First-principles data

1. MoMnFeZn intermetallic (F-43m), on the lattice of MoMnFeAl: DFT-PBEsol D(E) averaged from about 0.2 eV below to about 0.2 eV above E_F 0.943 states/eV per atom, average Fermi velocity 1.832 10⁵ m/s, spin polarisation in the vicinity of the Fermi level -77.91 %, G_H 94.74 GPa, Young's modulus (Voigt–Reuss–Hill average) 251.3 GPa, elastic tensor component C11 318.4 GPa
2. RhPt2Cu4Ni intermetallic (I4/mmm), -1.5% biaxial strain in the (001) plane, other dimensions held: PBEsol+SOC D(E) averaged from about 0.2 eV below to about 0.2 eV above E_F 1.289 states/eV per atom
3. HfAu4Cd (C2/m): vdW-DF-cx D(E) averaged from about 0.2 eV below to about 0.2 eV above E_F 0.319 states/eV per atom
4. Pt2Ni3 intermetallic (I4/mmm), on the lattice of Pt2Ag3: DFT-PBEsol D(E) averaged from about 0.2 eV below to about 0.2 eV above E_F 1.787 states/eV per atom, spin polarisation in the vicinity of the Fermi level -72.15 %, elastic tensor component C11 -74.29 GPa, elastic tensor component C12 -176.6 GPa, elastic tensor component C13 -318.1 GPa, elastic tensor component C33 -523.4 GPa
5. tantalum selenide (Ta2Se3) (P2_1/m), +1.5% biaxial strain in the (100) plane: r2SCAN+SOC D(E) averaged from about 0.2 eV below to about 0.2 eV above E_F 0.386 states/eV per atom
6. TaCo3 intermetallic (I4/mmm), on the lattice of TaIr3: DFT-PBEsol D(E) averaged from about 0.2 eV below to about 0.2 eV above E_F 1.254 states/eV per atom, spin polarisation in the vicinity of the Fermi level -70.91 %, G_H 47.78 GPa, Young's modulus (Voigt–Reuss–Hill average) 115.1 GPa, elastic tensor component C11 115.4 GPa, elastic tensor component C12 49.52 GPa
7. MgZrZn intermetallic (P4/nmm), +1.5% shear strain between [100] and [001]: hybrid DFT (HSE06) D(E) averaged from about 0.2 eV below to about 0.2 eV above E_F 0.488 states/eV per atom, strain energy 0.977 meV atom⁻¹, tangential stress 1.049 GPa
8. Co2Pt2PdNi intermetallic (P4mm), -0.75% biaxial strain in the (001) plane: PBEsol+SOC D(E) averaged from about 0.2 eV below to about 0.2 eV above E_F 1.119 states/eV per atom, maximum site-projected spin moment 1.862 Bohr magnetons, max. abs. orbital moment on a single atom 0.091 Bohr magnetons
9. TiNbRu2Co2 intermetallic (Imm2), +2.25% biaxial strain in the (010) plane, other dimensions held: HSE12s D(E) averaged from about 0.2 eV below to about 0.2 eV above E_F 0.621 states/eV per atom, strain energy 20.56 meV atom⁻¹, mean in-plane stress σ_∥ (positive = tensile) 10.12 GPa
10. Ti4Ga3Al intermetallic (Pmm2), on the lattice of Zr4Ga3Al: optB86b-vdW D(E) averaged from about 0.2 eV below to about 0.2 eV above E_F 0.987 states/eV per atom
11. hafnium zirconium nitride (Hf4ZrN4) (I4/m), -1% biaxial strain in the (001) plane: DFT (r2SCAN) (remark: doubtful: the average over energy may be far from the value at the Fermi level itself, and can even change the other way) D(E) averaged from about 0.2 eV below to about 0.2 eV above E_F 0.434 states/eV per atom
12. Ag3Co3Al intermetallic (R3m), no spin: DFT-PBEsol D(E) averaged from about 0.2 eV below to about 0.2 eV above E_F 1.355 states/eV per atom
13. TiZnAl intermetallic (P6_3/mmc), -2% uniaxial strain along [1-100]: DFT (LDA) (remark: doubtful) D(E) averaged from about 0.2 eV below to about 0.2 eV above E_F 0.502 states/eV per atom
14. LaCoIr intermetallic (Imma): r2SCAN+SOC D(E) averaged from about 0.2 eV below to about 0.2 eV above E_F 0.945 states/eV per atom
15. beta-WB: N12 D(E) averaged from about 0.2 eV below to about 0.2 eV above E_F 0.407 states/eV per atom, average Fermi velocity 6.441 10⁵ m/s
16. La2Pd3CuGa4 intermetallic (P-4m2): DFT-PBEsol (remark: doubtful) D(E) averaged from about 0.2 eV below to about 0.2 eV above E_F 0.627 states/eV per atom